First-principles data

compound  space group  theory  bulk modulus B0 [GPa]
Rh3Ge7  Im-3m, cubic  r²SCAN  140
Mo4HfC5  R-3m, rhombohedral  r²SCAN  334
Ni2Mg5NaO8  Immm, orthorhombic  r2SCAN+U  165
Cu3MgGe4O12  Pmma  r2SCAN+U  55
Pt5Ni6  P1, triclinic  r²SCAN  216
TiW2Co  Fm-3m  GGA-PBEsol  240
AlMg2CuTe4  I-4, tetragonal  r²SCAN  45
ZnTiN2  P-4m2  r²SCAN  176
Fe9Si  R-3m  r²SCAN  179
AlMnF7  C222_1, orthorhombic  r2SCAN+U  41
MgV2O10P2  C2/m, monoclinic  r2SCAN+U  116
V2ScYGe2  I4mm, tetragonal  r²SCAN  90
MnCa2BaPHF4  R-3m, rhombohedral  r²SCAN  62
RhMn4SiB2  I4/mcm, tetragonal  r²SCAN  143
RhSr2O5  P2_12_12_1, orthorhombic  r²SCAN  91
MoIn3O6  Ia-3, cubic  r²SCAN  179
CuVO2  R-3m  r²SCAN  167
Sn5CoNa2  C2, monoclinic  r²SCAN  38
AuRe3Ta7  I4mm, tetragonal  r²SCAN  247
orthorhombic molybdenum hexafluoride  -  r2SCAN+U+rVV10  15
Zn9Au6Pd2Co  P-31m, trigonal  r²SCAN  139
LaYO3  R-3  r²SCAN  125
La2Th2Pu  I4/mmm  r2SCAN+rVV10  35
AlSnF7  P3121  r²SCAN  40